First-principles data

N vacancy near the interface of Si3N4 on the polar faces of GaN, 6.0 Å into the GaN from interface 2, the N face, (000-1), of GaN against Si3N4, total charge +1, reaction: the N vacancy + H2 → 2 H on its cations; HSE06 + transition-state theory with a kT/h prefactor (remark: one path at one site in one model; the H2 is bound to the site; not checked against measurements); decadic logarithm of the ZPVE-corrected rate constant of the reverse reaction in s⁻¹ at 125 °C: -11.0; decadic logarithm of the ZPVE-corrected rate constant of the reverse reaction in s⁻¹ at 400 °C: -1.0
gas-phase reaction Zn(mmp)2 → Zn(mmp) + mmp, mmp: 1-methoxy-2-methyl-2-propoxo; a collision-limit estimate on r2SCAN-D4//PBE0-D3(BJ) (remark: not checked against measurements); upper-bound log10 k(p→∞) at 200 °C, with k in s⁻¹: -19.6; upper-bound log10 k(p→∞) at 300 °C, with k in s⁻¹: -12.4; upper-bound log10 k(p→∞) at 400 °C, with k in s⁻¹: -7.3
the reaction CHCCH* → CHC* + CH* on Si-terminated IrSi(011) (axes b < a < c); harmonic transition-state theory on RPBE//rev-vdW-DF2; log10(k_f/s⁻¹) at 200 °C: -6.3; log10(k_f/s⁻¹) at 300 °C: -2.8; log10(k_f/s⁻¹) at 400 °C: -0.3; base-10 logarithm of the per-site reverse rate constant in s⁻¹ at 300 °C and unit coverages: 5.2
interstitial H near the a-Al2O3/a-InGaZn4O7 interface, 1.5 Å into the amorphous Al2O3 from interface 2, bonded to 1 O at charge +1, bonded to 2 In at charge -1; hybrid DFT (HSE06) (remark: one site in one model; its depth differs with its charge); M_tot (spin) for charge state -1: 0.00 μB; nearest-neighbour distance of the H atom (H–In), q = -1: 1.887 Å; IAO charge of the H atom, charge state -1: -0.22 e
the transition state of the gas-phase protolysis RhCl(PF3)2 + N2H4 → Rh(NH2NH)(PF3)2 + HCl, singlet path, step 1 of 2; ωB97X-D3(BJ); length of the Rh–Cl bond that is cleaved in the reaction: 3.36 Å; rhodium-chlorine bond order from Mayer analysis for the bond that the reaction breaks: 0.13; length of the H–N bond that is cleaved in the reaction: 1.05 Å; hydrogen-nitrogen bond order from Mayer analysis for the bond that the reaction breaks: 0.82; r_Rh–N (bond formed during the reaction): 2.07 Å; Mayer bond order of the Rh–N bond formed in the reaction: 1.04
GaF3(01-12) carrying one additional GaF3 formula unit, reaction Ga* + 3 F* + SiCl4(g) → GaF2Cl(g) + SiFCl3(g) at the added Ga atom (originally bonded to 6 F), 2.01 nm² cell; ωB97M-V//r2SCAN+rVV10 (remark: r2SCAN+rVV10 missed its lab check on which materials etch); energy of the overall reaction per atom removed: 1.85 eV
amorphous SiO2 with 4.1 OH/nm², MoF6 adsorbed on a full inhibitor layer of bis(dimethylamino)dimethylsilane (bound by SiMe2(NMe2)2 + H* → SiC4H12N* + C2H7N; 2.1 per nm²), 1.45 nm² cell; transition-state theory on rev-vdW-DF2//r2SCAN+rVV10 (remark: not checked against measurements; one patch of a glass that a learned potential made; the slab has a lower form; with estimated vibrations); Arrhenius activation energy E_a,des for desorption of the intact molecule, T = 400 °C: 0.45 eV; log10 of the rate coefficient for molecular desorption in s⁻¹ at 250 °C: 10.9; log10 of the rate coefficient for molecular desorption in s⁻¹ at 400 °C: 11.9; log10 of the rate coefficient for molecular desorption in s⁻¹ at 550 °C: 12.5
YAG (YAG) [Ia-3d, no. 230], B replacing Al (B_Al), on the 24d site with 4 O neighbours at a mean 1.77 Å; hybrid DFT (HSE06) (remark: a charge may not be stable); photoluminescence linewidth at 300 K for recombination of a conduction-band electron with the defect in charge state +1: 0.94 eV
an O vacancy near the interface of amorphous Al2O3 on amorphous InGaZnO4, 1.4 Å into the amorphous Al2O3 from interface 2, at a site bonded to 3 Al, Fermi level at the VBM of amorphous InGaZnO4, against O2 molecules; hybrid DFT (HSE06) (remark: one site in one model; a nearby site is lower; a lower state of another sort isn't counted; not converged with the cell's size; a lower structure may be missing; not checked against measurements); defect formation energy in charge state +2: -0.54 eV
isolated neutral Fe–Tc atom pair, lowest electronic state found, spin-unrestricted; scalar-relativistic r2SCAN; ⟨S^2⟩ at 2 Å separation: 15.85
interstitial O near the interface of amorphous HfO2 on amorphous InGaZnO4, 0.5 Å into the amorphous HfO2 from interface 1, bonded to 1 Hf + 1 O + 1 Zn at charge 0, bonded to 1 Hf + 1 In + 1 Zn at charge -2, Fermi level at the VBM of amorphous InGaZnO4, against O2 molecules; DFT (r2SCAN) (remark: one site in one model; not checked against measurements); defect formation energy in charge state 0: 0.35 eV
reaction Ir(acac)(CO)* → Ir(acac)* + CO* on Ir(211), acac: acetylacetonate; harmonic transition-state theory on r2SCAN+rVV10//rev-vdW-DF2 (remark: the same calculation in rev-vdW-DF2 missed its lab check on barriers); log10(k_f/s⁻¹) at 200 °C: 11.4; log10(k_f/s⁻¹) at 300 °C: 11.7; log10(k_f/s⁻¹) at 400 °C: 11.9; base-10 logarithm of the per-site reverse rate constant in s⁻¹ at 300 °C and unit coverages: 7.8
the reaction AlCl* → Al* + Cl* on Mo(110); rev-vdW-DF2; aluminum-chlorine distance in the activated complex (bond being broken): 2.33 Å; TS imaginary mode frequency with a frozen slab (absolute value): 9 cm-1; q_Bader(ads) at the TS: -0.03 e; zero-point energy contribution to the forward activation barrier: -0.01 eV
rhombohedral YOF [R-3m], interstitial N; DFT (r2SCAN) (remark: the spin is unsure; a lower state may be missing; the guest may have taken a host atom's site); number of unpaired electrons (q = -3): 0.0
diamond cubic Si [Fd-3m], Re on Si's site, in its lowest form at each charge; hybrid DFT (HSE06); CTL (+1/0) referenced to the valence band edge, cell volume changed hydrostatically by -1.5%: 0.013 eV; CTL (+1/0) referenced to the valence band edge, cell volume changed hydrostatically by +1.5%: 0.041 eV
polar orthorhombic (Pca21) Hf0.5Zr0.5O2 with Ca on 3.12% of the cation sites and compensating vacancies on 1.56% of the O sites, (111) film at +1% biaxial strain, one quasi-random Zr16Hf15CaO63 cell, lowest unconstrained path found for polarization reversal in 32 formula units; HSE06 on r2SCAN+rVV10 geometries (remark: not checked against measurements); polarization switching barrier: 37.5 meV per formula unit
a-InGaO (In:Ga = 3:1), In atom (neighbours O at 2.10, 2.13, 2.16, 2.26, 2.27 and 2.29 Å; nearest metal In at 3.13 Å; 4.31 Å from the defect) at an O vacancy (charge +1; the missing O was bonded to 1 In and 2 Ga; nearest metals Ga at 1.7 Å, In at 2.1 Å, Ga at 2.1 Å, Ga at 3.2 Å and In at 3.2 Å); HSE06 on r2SCAN geometries (remark: a learned potential made the glass; this form is never the stable one in HSE06); s-like net spin within the atom's PAW radius: 0.003 electrons; p-projected spin density integrated over the atomic PAW sphere: 0.002 electrons; local d spin magnetization in the PAW sphere: 0.001 electrons
amorphous HfO2 with 6.7 OH per nm², tetrakis(dimethylamido)hafnium adsorbed on a full inhibitor layer of butanethiol (bound by BuSH + OH* → C4H9S* + H2O; 3.3 per nm²), less one molecule per cell,, 1.19 nm² cell; r2SCAN+rVV10 (remark: one patch of a glass that a learned potential made); shortest distance from the molecule's N to the surface's H: 1.88 Å; shortest distance from the molecule's Hf to the surface's O: 2.38 Å; elevation of the precursor's Hf above the highest non-hydrogen atom of the undisturbed layer: 0.4 Å; total Bader charge of the adsorbed molecule: 0.04 e
glassy InGaZnO4, Zn atom (bonded to 5 O; to 4 O without the defect; 3.75 Å from the defect) at an O vacancy holding one H (charge -1; as H on metal; the missing O was bonded to 1 In and 3 Zn; nearest metals Zn at 1.7 Å, Zn at 1.9 Å, Zn at 2.6 Å, In at 3.1 Å and Ga at 3.3 Å); LAK on r2SCAN geometries (remark: such values missed their lab check; a learned potential made the glass; metals trap two of the electrons, and in HSE06 such forms are almost never as stable as charge +1); C_Q(⁶⁷Zn): -23.1 MHz
α-tin monoxide [P4/nmm, no. 129], Mn replacing Sn (Mn_Sn); DD-RSH-CAM (remark: this method missed its lab check); only stable charge state: 0.00 e
the Σ37 (43-70)[0001] symmetric tilt grain boundary in hcp Ru; DFT (r2SCAN) (remark: not checked against measurements; may depend on the cell's size); Griffith work of fracture to the crystal's plain, relaxed surfaces: 5.59 J/m^2
reactant complex of the gas-phase ligand exchange MoOF4 + SiH3N(CH3)2 → MoO(N(CH3)2)F3 + SiH3F, singlet; PW6B95-D3(BJ)//ωB97X-D3(BJ) (remark: not checked against measurements); H − H(separated reactants) at 298 K: -80.5 kJ mol⁻¹
a-InZnO (In:Zn = 2:1), O atom (bonded to 3 In and 1 Zn; 3.56 Å from the defect) at interstitial H (charge -1; as a hydroxyl; nearest metals In at 2.6 Å, Zn at 2.7 Å, In at 2.7 Å, In at 2.7 Å and Zn at 2.8 Å); LAK on r2SCAN geometries (remark: such values missed their lab check; a learned potential made the glass; it may ionize in a larger cell; metals trap two of the electrons, and in HSE06 such forms are almost never as stable as charge +1); C_Q(¹⁷O): -1.69 MHz
zinc blende GaN co-doped with 16.7% Ca and 16.7% Ti on the cation sites, stress-free, one quasi-random Ga32Ca8Ti8N48 cell; r2SCAN+rVV10; ECN of N: 3.6; mean bond distance of N to its bonded neighbours: 1.966 Å